First-principles data

bixbyite In₂O₃, In-site vacancy (V_In), charge +1, spin 1, on the In site with 6 O at a mean 2.19 Å, about C1 symmetry, nucleus: In with 6 O at 2.13 to 2.20 Å, 2.17 Å from the atom with the most spin by r2SCAN on HSE06 geometries (remark: a lower, rearranged state exists; the state is in doubt) → quadrupole coupling eQVzz/h of ¹¹⁵In -111 MHz, net spin on the atom (in its Voronoi cell) -0.004 electrons